At the DFT (PBEsol) level, Co1 Fe3 (Cmmm) (remark: doubtful) shows a near-Fermi-level density of states (DOS, window half-width ≈ 0.2 eV) of 0.891 states/eV per atom. According to r²SCAN+rVV10, Co1 Fe1 Mn2 (F-43m) has a near-Fermi-level density of states (DOS, window half-width ≈ 0.2 eV) of 0.789 states/eV per atom, a mean Fermi velocity ⟨vF⟩ of 3.153 10⁵ m/s, a spin polarization near the Fermi level of -60.90 % and a largest on-site spin moment of 3.685 Bohr magnetons.